[r2SCAN meta-GGA] TaB2 (space group P6/mmm), Na diffusion via vacancies, on Ta's site, paired with a vacancy of Ta (remark: a structure wasn't relaxed in its final electronic state): Bader charge on Na at the saddle point = 0.79 e, local magnetic moment on Na in the transition state = 0 μ_B, relaxation volume at the saddle point = 4.9 Å3, minimum Na-B distance at the transition state = 2.42 Å, minimum Na-Ta distance at the transition state = 3.05 Å
[r2SCAN meta-GGA] SiC (space group P6_3mc), Na_i at the (0001) single Shockley SF (4,2), 6H polytype, Zhdanov numbers counted towards the Si face, charge +1: Bader charge of Na at the lowest-energy site near the middle of the fault = 0.75 e, distance from Na to the closest atom, lowest site near the center of the fault = 2.087 Å
[r2SCAN meta-GGA] Nb2N (space group P-31m), diffusion of interstitial Na: Bader charge on Na at the saddle point = 0.67 e, local magnetic moment on Na in the transition state = 0 μ_B, relaxation volume at the saddle point = 14.7 Å3, minimum Na-Nb distance at the transition state = 2.19 Å, minimum Na-N distance at the transition state = 2.40 Å
[r2SCAN meta-GGA] ZrC (space group Fm-3m), diffusion of interstitial Na: Bader charge of Na in the lowest-energy configuration = 0.70 e, Na magnetic moment in the lowest-energy configuration = 0 μ_B, defect relaxation volume in the ground state = 16.3 Å3, shortest Na–C interatomic distance in the most stable configuration = 2.16 Å, shortest Na–Zr interatomic distance in the most stable configuration = 2.31 Å
[r2SCAN meta-GGA] sodium interstitial in amorphous W39Si23N38, relaxed from the largest voids, mean over sites (remark: a learned potential made the glass): q_Bader(Na) at the lowest-barrier saddle point = 0.81 e, Na Bader volume in the transition state for the lowest-barrier migration hop = 7.0 Å3, m_Na at the transition state (TS) of the lowest-barrier hop = 0 μ_B, nearest-neighbor distance of Na at the saddle point of the lowest-barrier hop = 2.16 Å